| Formula | Space group | System | Method | Remark | Formation energy [eV] |
|---|---|---|---|---|---|
| In3Ga2Te5 | C2/m | neutral In-on-Te antisite (site 1 of 3), 30-atom cell, from the pure elements | HSE06 hybrid DFT | doubtful: it includes the strain energy of another functional's geometry | 0.6 |